When VNbO4 in Pmma, No. 51 (-1.5% uniaxial strain along [010]) is calculated with MACE-MPA-0 (machine-learned potential), the strain energy is 1.806 meV/atom and the σ (uniaxial, tension positive) is -2.025 GPa. We ran Stillinger-Weber (force field) on Cd6SeSTe4 in P3, No. 143 (-1.2% uniaxial strain along [1-100]) and found that its strain energy is 0.877 meV/atom and its σ (uniaxial, tension positive) is -0.746 GPa. We ran SevenNet-l3i5 (machine-learned potential) on ordered Mg0.375Cd0.125Zn0.5O in Pm, No. 6 (-1% uniaxial strain along [001]) and found that its strain energy is 0.570 meV/atom and its σ (uniaxial, tension positive) is -1.413 GPa. When ordered Ge0.75Si0.25O2 in C2, No. 5 (+2% biaxial strain in the (001) plane, other dimensions held) is calculated with PET-MAD-S 1.6 (machine-learned potential), the strain energy is 1.825 meV/atom and the average in-plane stress (σ_xx + σ_yy)/2 (tensile > 0) is 0.989 GPa.